Q: What does rev-vdW-DF2//r2SCAN+rVV10 give for the reaction AsH2C(CH3)3(g) → AsHC(CH3)3* + H* (dissociative adsorption) at the two atoms of one dimer (bare Si and bare Si) on clean Si(001)-(2×1) (surface cell area 2.36 nm²) (remark: not checked against measurements)?
A: The adsorption energy before reaction (negative if bound) is -1.30 eV and the reaction energy (from the separated reactants to the product) is -2.38 eV.

Task: estimate the r2SCAN+rVV10 result for the etch step (*O)3SiF + CH2F2(g) → (*O)2SiF2 + *OCH2F (CH2F2 breaking the Si-O back bond) on silanol-terminated alpha-cristobalite SiO2 (101) surface, 4.9 OH nm⁻², all single silanols (surface unit cell of 1.63 nm²) (remark: not checked against measurements).
Answer: adsorption energy before reaction (negative if bound) -0.39 eV and reaction energy (from the separated reactants to the product) 0.18 eV

Q: What does rev-vdW-DF2//r2SCAN+rVV10 give for the reaction SnH4(g) → SnH3* + H* (dissociative adsorption; SnH3 goes to the Ge atom and H to the Si atom) at the two atoms of one dimer (bare Si and bare Ge) on otherwise H-covered Si(001) with a (2×1) reconstruction (surface cell area 2.36 nm²) (remark: not checked against measurements)?
A: The adsorption energy before reaction (negative if bound) is -0.57 eV and the reaction energy (from the separated reactants to the product) is -2.22 eV.